Computed values

compound & space group & theory & result \\
\hline
tetragonal LaRh$_{2}$SnP & P4/nmm, #129 & r²SCAN & average atomic basin volume of lanthanum from Bader analysis 21.3 Å³; average atomic basin volume of rhodium from Bader analysis 19.7 Å³; average atomic basin volume of tin from Bader analysis 21.1 Å³; average atomic basin volume of phosphorus from Bader analysis 16.3 Å³ \\
orthorhombic Nd$_{3}$TaO$_{7}$ & Cmcm, #63 & r²SCAN & average atomic basin volume of neodymium from Bader analysis 16.5 Å³; average atomic basin volume of tantalum from Bader analysis 8.9 Å³; average atomic basin volume of oxygen from Bader analysis 14.2 Å³ \\
monoclinic Cu$_{2}$CdGeTe$_{2}$Se$_{2}$ & C2, #5 & r²SCAN+rVV10 & average atomic basin volume of copper from Bader analysis 16.1 Å³; average atomic basin volume of cadmium from Bader analysis 22.6 Å³; average atomic basin volume of germanium from Bader analysis 18.9 Å³; average atomic basin volume of tellurium from Bader analysis 35.6 Å³; average atomic basin volume of selenium from Bader analysis 29.1 Å³ \\
rhombohedral La$_{4}$Ga$_{3}$ & R$\bar{3}$m, #166 & r²SCAN & average atomic basin volume of lanthanum from Bader analysis 27.6 Å³; average atomic basin volume of gallium from Bader analysis 32.2 Å³ \\